Al2NP in Pmn21, #31 by PET-OMat-S (machine-learned potential) -> bulk modulus 110 GPa
ScGaAl2N4 in Cm by MACE-MPA-0 (machine-learned potential) -> bulk modulus 162 GPa
SrCaSn2O6 in Fm-3m by rigid-ion Morse (force field) -> bulk modulus 157 GPa
ordered AlP0.75As0.25 in Amm2, #38 by GGA-PBEsol -> bulk modulus 83 GPa
NaPSeTe in R3m, #160 by GGA-PBEsol -> bulk modulus 42 GPa
ordered Zr0.5Hf0.5Si2 in F222, #22 by PET-OMat-S (machine-learned potential) -> bulk modulus 123 GPa
Rb2PtH6 in Fm-3m, #225 by MACE-MPA-0 (machine-learned potential) -> bulk modulus 24 GPa
YGa2N3 in P3m1, #156 by PET-OMat-S (machine-learned potential) (remark: doubtful: the cell is unstable against strain in DFT) -> bulk modulus 128 GPa
Li4PbSe2I2 in P4/mmm, #123 by MACE-MPA-0 (machine-learned potential) -> bulk modulus 27 GPa
Li6FePb2 in P-62m, #189 by MACE-MPA-0 (machine-learned potential) -> bulk modulus 25 GPa
TiRuNiGa in P4mm, #99 by PET-OMat-S (machine-learned potential) -> bulk modulus 176 GPa
fluorite-type CoSi2 by DFT-LDA -> bulk modulus 202 GPa [experimental value: CoSi2 (Fm-3m): bulk modulus = 158 GPa (298 K, 660 A film on Si(100), from fitted C11 and C12, Brillouin scattering)]
NbAl5 in P-3m1, #164 by GGA-PBEsol -> bulk modulus 96 GPa
Mo4SSe4Te3 in P3m1, #156 by PET-OMat-S+D3(BJ) (machine-learned potential) -> bulk modulus 56 GPa
Au by r2SCAN meta-GGA -> bulk modulus 155 GPa [experimental value: bulk modulus = 167 GPa]